First-principles data

We ran HISS on the (100) surface of tetragonal ZrAu₂ in I4/mmm (5.3 Å film) (remark: doubtful) and found that its density of states within about 0.2 eV of the Fermi energy is 0.389 states/eV per atom.
When the (100) surface of SrInP in P4/nmm (10.7 Å film) is calculated with vdW-DF-C09, the density of states within about 0.2 eV of the Fermi energy is 0.384 states/eV per atom.